Rh$_4$La$_2$CaAs$_3$ (space group P$\bar{4}$m2)
functional: DFT (r2SCAN)
states at the Fermi level per eV per atom of its element (Ca 3d): 0.068
states at the Fermi level per eV per atom of its element (La 5d): 0.27
states at the Fermi level per eV per atom of its element (La 4f): 0.054
states at the Fermi level per eV per atom of its element (Rh 4d): 0.33
states at the Fermi level per eV per atom of its element (As 4s): 0.013
states at the Fermi level per eV per atom of its element (As 4p): 0.19

IrNiHf$_2$ (space group P2$_1$/m)
functional: DFT (r2SCAN)
states at the Fermi level per eV per atom of its element (Hf 5d): 0.73
states at the Fermi level per eV per atom of its element (Ni 3d): 0.29
states at the Fermi level per eV per atom of its element (Ir 5d): 0.21

Ga$_{12}$InY$_4$ (space group Im$\bar{3}$m)
functional: DFT (r2SCAN)
states at the Fermi level per eV per atom of its element (Y 4d): 0.66
states at the Fermi level per eV per atom of its element (In 5s): 0.12
states at the Fermi level per eV per atom of its element (In 5p): 0.062
states at the Fermi level per eV per atom of its element (Ga 4s): 0.080
states at the Fermi level per eV per atom of its element (Ga 4p): 0.29

Al4NdNi (space group Cmcm)
functional: DFT (r2SCAN)
states at the Fermi level per eV per atom of its element (Nd 5d): 0.51
states at the Fermi level per eV per atom of its element (Ni 3d): 0.28
states at the Fermi level per eV per atom of its element (Al 3p): 0.22

Ir$_6$RhFe (space group P4/mmm)
functional: DFT (r2SCAN)
states at the Fermi level per eV per atom of its element (Fe 3d): 0.52
states at the Fermi level per eV per atom of its element (Rh 4d): 0.98
states at the Fermi level per eV per atom of its element (Ir 5d): 0.79

Hf$_2$Sc (space group C2/c)
functional: DFT (r2SCAN)
states at the Fermi level per eV per atom of its element (Sc 3d): 0.75
states at the Fermi level per eV per atom of its element (Hf 5d): 0.67

IrMn$_4$Mo (space group F$\bar{4}$3m)
functional: DFT (r2SCAN)
states at the Fermi level per eV per atom of its element (Mo 4d): 0.77
states at the Fermi level per eV per atom of its element (Mn 3d): 0.69
states at the Fermi level per eV per atom of its element (Ir 5d): 0.61

Sn$_5$In$_7$ (space group Pmm2)
functional: DFT (r2SCAN)
states at the Fermi level per eV per atom of its element (In 5s): 0.14
states at the Fermi level per eV per atom of its element (In 5p): 0.29
states at the Fermi level per eV per atom of its element (Sn 5s): 0.088
states at the Fermi level per eV per atom of its element (Sn 5p): 0.42

Ni$_9$MnHf$_2$ (space group P4/mmm)
functional: DFT (r2SCAN)
states at the Fermi level per eV per atom of its element (Hf 5d): 0.19
states at the Fermi level per eV per atom of its element (Mn 3d): 0.25
states at the Fermi level per eV per atom of its element (Ni 3d): 0.37

ScWC2 (space group R-3m)
functional: DFT (r2SCAN)
states at the Fermi level per eV per atom of its element (Sc 3d): 0.23
states at the Fermi level per eV per atom of its element (W 5d): 0.86
states at the Fermi level per eV per atom of its element (C 2p): 0.22

Mg2ZnSi2 (space group P-1)
functional: DFT (r2SCAN)
states at the Fermi level per eV per atom of its element (Zn 3d): 0.009
states at the Fermi level per eV per atom of its element (Si 3p): 0.20

NiTaGe (space group Pnma)
functional: DFT (r2SCAN)
states at the Fermi level per eV per atom of its element (Ta 5d): 0.69
states at the Fermi level per eV per atom of its element (Ni 3d): 0.50
states at the Fermi level per eV per atom of its element (Ge 4s): 0.007
states at the Fermi level per eV per atom of its element (Ge 4p): 0.11